* MgFeAlO4 [Imma]: GW (G0W0 from r²SCAN) computed widest band gap in the vicinity of the Fermi level 5.018 eV, computed energy gap between occupied and unoccupied states 5.018 eV
* Ca2ZnNSb [P2_1/m]: PBEsol heat of formation -0.8 eV atom⁻¹
* Ca2Au3Ag [Fmmm]: r2SCAN density ρ 9.444 g/cm³, avg. NN distance r_NN 2.871 Å, cell parameter a 7.187 Å, unit-cell edge length b 9.412 Å, unit-cell parameter c 16.20 Å, mean Ca–neighbor distance (12 nearest neighbors) 3.250 Å
* HfTi2VSe8, substitutional phosphorus on the selenium site (next to 1 Hf and 2 Ti) in a sheet, 1 out of 16: PBEsol work function Φ 5.4 eV
* Ti4CoCu3 [I4mm], (100) surface, 10.7 Å film: HSE06 DOS near E_F (about ±0.2 eV) 0.530 states/eV per atom
* MgZrTa2O8 [P2], neutral magnesium on the tantalum site (site 2 of 2), 24 atoms/cell: r2SCAN computed widest band gap in the vicinity of the Fermi level 3.483 eV, computed energy gap between occupied and unoccupied states 0.515 eV
* LaTi2FeO6 [R3], neutral Fe vacancy, 40-atom cell: optB88-vdW DOS near E_F (about ±0.4 eV) 0.457 states/eV per atom, spin polarization ratio near the Fermi energy -63.13 %, cell spin magnetic moment 10.16 Bohr magnetons, highest spin magnetic moment among all atomic sites 3.473 Bohr magnetons
* (110) Ni5Ge surface [Cmme], d_slab = 6.0 Å: AM05 DOS near E_F (about ±0.2 eV) 1.578 states/eV per atom, spin polarization ratio near the Fermi energy -51.91 %, highest spin magnetic moment among all atomic sites 0.445 Bohr magnetons
* Hf2PtSe3Te3 [Cm], 2D sheet, 1-layer-thick film: vdW-DF2 (remark: doubtful: the cells may differ in a second way, such as a distortion that only some of them made, so their differences needn't come from the stated change) valence band maximum below the vacuum level 5.1 eV
* CeO [Fm-3m], (001) surface, 12.3 Å film: HSE06 computed band gap 0.0 eV
* Cu2ZnSnSe4 [I-42m], substitutional palladium on the copper site, 1 out of 8: LDA (remark: doubtful: it includes the strain energy of another functional's geometry) ΔE_sub 0.6 eV
* HfZrS3Te [P2/m], substitutional antimony on the hafnium site (4-fold site), 1 out of 4: PBEsol (remark: doubtful) cell spin magnetic moment 0.000 Bohr magnetons, highest spin magnetic moment among all atomic sites 0.000 Bohr magnetons